Computed values

At the HSE06 level, a (100) slab of In2GaAs3 (space group I-4m2) (4.2 Å film) shows an IP of 5.45 eV.
At the PW91 level, a (111) film of Ag (about 12 Å thick, with Al for the outermost Ag) shows a calculated bandgap energy of 0.00 eV.
At the PBEsol level, a neutral chromium antisite on the lithium site (site 2 of 3) in Li4MoCrO8 (space group Amm2) (28-atom cell) shows a calculated width of the largest electronic gap close to EF of 1.231 eV and a calculated energy of the lowest unoccupied state relative to the highest occupied state of 0.000 eV.
According to LDA, a sheet of ordered GeS0.5Se0.5 (space group P21/m) (1 layer) (remark: doubtful: it includes the strain energy of another functional's geometry) has an E_f of -0.13 eV per atom.
According to PBEsol, Y2NP (space group R-3m) has a density of electronic states g(E) within roughly 0.4 eV on either side of the Fermi level of 0.157 states/eV per atom.
At the PET-OMAD-S (machine-learned potential) level, a (010) slab of NbWO4 (space group Cmmm) (7.1 Å film) shows a γ_surf of 1.09 J/m².
According to PBE, the neutral lithium vacancy in LiH (space group Fm-3m) (54-atom cell) (remark: doubtful) has a net magnetic moment of the simulation cell (spin only) of 0.000 Bohr magnetons and a maximum spin magnetic moment on a single atom of 0.000 Bohr magnetons.
According to PBE, a neutral antimony antisite on the bismuth site (next to 4 Se and 2 Te) in a sheet of Bi2InSbTe3Se3 (20-atom cell) has an electron affinity of 4.77 eV.